## Ga3PAsSb (space group Pm), Ga-site Si (site 6 of 6), 1/12 substitution
DFT-r2SCAN results
remark: doubtful
substitution energy: 1.49 eV

## C40 WSi2, Si-site Rh, 1/18 substitution
r²SCAN+D3(BJ) results
substitution energy: 0.39 eV

## Sr2FeMoO6 (space group I4/m), V substituting for Mo, 1 in 4
r²SCAN+rVV10 results
remark: doubtful: it includes the strain energy of another functional's geometry
substitution energy: -1.51 eV

## Ti2GaN (space group P63/mmc), Mo substituting for Ti, 1 in 16
DFT (LDA) results
remark: doubtful: it includes the strain energy of another functional's geometry
substitution energy: 1.89 eV

## Ti2Co3Sn2 (space group R3m), Al substituting for Co (site 2 of 3), 1 in 12
r²SCAN+rVV10 results
substitution energy: 0.98 eV

## beta-Ta2N, Ta-site Sb, 1/18 substitution
DFT-r2SCAN results
substitution energy: 4.43 eV

## Mo3TaCN3 (space group P3m1), C-site Cl, 1/4 substitution
PET-OMAD-S (machine-learned potential) results
substitution energy: 3.00 eV

## KCuS (space group Pnma), Pb substituting for Cu, 1 in 8
MACE-MPA-0 (machine-learned potential) results
substitution energy: 0.93 eV

## CuPd3Se6 (space group R3), Se-site Cl (site 1 of 2), 1/24 substitution
DFT-HSE06 results
substitution energy: -0.22 eV

## chalcopyrite SnZnP2 (space group I-42d), Sn-site Er, 1/8 substitution
DFT-r2SCAN results
remark: doubtful: it includes the strain energy of another functional's geometry
substitution energy: -1.02 eV

## moissanite-6H (SiC), Si-site Cu (site 1 of 3), 1/24 substitution
PET-OMat-S (machine-learned potential) results
substitution energy: 4.66 eV

## TiS3 (space group P21/m), S-site Rh (site 2 of 3), 1/24 substitution
PET-OMat-S+D3(BJ) (machine-learned potential) results
substitution energy: 1.61 eV

## X1-Lu2SiO5, Si-site Ni, 1/4 substitution
DFT-r2SCAN results
substitution energy: 8.24 eV

## Ga4Co2RuY (space group R-3m), Ga-site Zn (13-fold site), 1/16 substitution
PET-OMAD-S (machine-learned potential) results
substitution energy: 0.58 eV

## Al2NP (space group Pmc21), N-site O, 1/16 substitution
DFT-HSE06 results
substitution energy: -0.93 eV

## ReMo3Se8 (space group Imm2), Se-site As (site 4 of 4), 1/16 substitution
DFT (LDA) results
remark: doubtful: it includes the strain energy of another functional's geometry
substitution energy: 0.11 eV